Simulation summary

We ran r2SCAN+rVV10 on one HCl molecule in SiO2 (amorphous, ordinary density, from bond switching) (at one cell's lowest site, centred 3.18 Å from the nearest atom of the undisturbed glass, closest contact H to O 1.93 Å, at rest) (remark: the glass is a bond-switching model) and found that its QTAIM charge of the molecule is -0.01 e, its bond length r of the molecule is 1.294 Å, its maximum atomic displacement of the glass is 0.05 Å and its strain energy E_strain of the host glass is 0.02 eV.
When one CO2 molecule in amorphous GeSe2 (at one cell's bottleneck, centred 2.62 Å from the nearest atom of the undisturbed glass, closest contact O to Se 2.85 Å, at the transition state) is calculated with r2SCAN+rVV10 (remark: a learned potential made the glass; the top is approximate, as no saddle converged), the QTAIM charge of the molecule is -0.06 e, the max. bond length (molecule) is 1.171 Å, the maximum atomic displacement of the glass is 0.47 Å and the strain energy E_strain of the host glass is 0.26 eV.
We ran r2SCAN+rVV10 on one H2O molecule in amorphous Na2Si2O5 (at one cell's bottleneck, in a ring of 4 Na, 2 Si and 6 O atoms, centred 1.45 Å from the nearest atom of the undisturbed glass, closest contact H to O 1.53 Å, at the transition state) (remark: a learned potential made the glass; bonds of the glass change; for the intact gas, which may also react with the glass; a lower path may be missing) and found that its QTAIM charge of the molecule is -0.06 e, its max. bond length (molecule) is 1.014 Å, its maximum atomic displacement of the glass is 1.72 Å and its strain energy E_strain of the host glass is 0.91 eV.